Calculated properties

PBEsol predicts that Co2NiPd5 in P2/m has an average distance between Ni and its 12 nearest neighbours of 2.681 Å and an average distance between Pd and its 12 nearest neighbours of 2.661 Å. r²SCAN gives Co3IrNi2Rh2 in C2/m, no. 12 an average distance between Ni and its 12 nearest neighbours of 2.591 Å and an average distance between Co and its 12 nearest neighbours of 2.591 Å. r²SCAN predicts that Al8CoIr2NiRh2 in Imm2, no. 44 has an average distance between Ni and its 12 nearest neighbours of 2.643 Å. PBEsol predicts that Co3Mn4Ni in Fmm2, no. 42 has an average distance between Ni and its 12 nearest neighbours of 2.427 Å. PBEsol predicts that AgCuNi2Pd2 in P-1, no. 2 has an average distance between Ni and its 12 nearest neighbours of 2.644 Å. r²SCAN gives CuNi5Ag6Al4 in Fmm2 an average distance between Ni and its 12 nearest neighbours of 2.690 Å. r²SCAN predicts that Ni2Pt2Rh in C2/m, no. 12 has an average distance between Ni and its 12 nearest neighbours of 2.658 Å and an average distance between Pt and its 12 nearest neighbours of 2.670 Å. r²SCAN gives Co2NiPt2 in Amm2 an average distance between Ni and its 12 nearest neighbours of 2.627 Å. r²SCAN predicts that Nb4Co5NiAl2 in Amm2 has an average distance between Ni and its 12 nearest neighbours of 2.618 Å.